Within B2GP-PLYP-D3(BJ)//ωB97X-D3(BJ), gaseous ZnMe(SMe) (name: (methanethiolato)(methyl)zinc) (remark: not checked against measurements; the ion is at best metastable) is found to have an adiabatic electron affinity of -0.04 eV and an anion vertical detachment energy of 0.90 eV.
tetragonal (P42/nmc) ZrO2 with Zn on 3.12% of the cation sites and compensating vacancies on 1.56% of the O sites (clamped to the polar phase's (001) plane at -2% biaxial strain, in its own lowest orientation, one quasi-random Zr31ZnO63 cell) was studied in r²SCAN+rVV10, where its volume per cation site equals 33.31 Å³ and its mean in-plane stress (positive if tensile) equals -2.8 GPa.
The initial uptake of MoCl5 after the inhibitor 2,2,6,6-tetramethyl-3,5-heptanedione (enol) (100 Pa; a full layer wherever it stays) on clean (110) surface of molybdenum in comparison with amorphous SiO2 bearing 4.1 OH per square nanometer (precursor at 10 Pa) was studied in transition-state theory on optB88-vdW//r²SCAN+rVV10 (no better than guessing on published processes) (remark: r2SCAN+rVV10 missed its lab check on sticking probabilities; first steps on ideal surfaces, not a film's selectivity; one patch of a glass that a learned potential made; the slab has a lower form; this approach missed its lab check on selectivity; uptake on Mo(110) may be too high; uptake on SiO2 may be too low), where its log10 of the uptake rate on Mo(110) over that on SiO2 (250 °C) equals 8.3, its log10 of the uptake rate on Mo(110) over that on SiO2 (400 °C) equals 7.7 and its log10 of the uptake rate on Mo(110) over that on SiO2 (550 °C) equals 7.2.
Within r2SCAN, the (Al_Hf + F_O) complex in HfO2 in Pca2_1 (in its lowest form at each charge) (remark: not checked against measurements) is found to have a lowest principal value of the elastic dipole (positive if it expands the crystal) (charge -2, Fermi level at the valence band top) of -9.9 eV, a middle principal value of the elastic dipole (positive if it expands the crystal) (charge -2, Fermi level at the valence band top) of -4.2 eV and a highest principal value of the elastic dipole (positive if it expands the crystal) (charge -2, Fermi level at the valence band top) of 4.0 eV.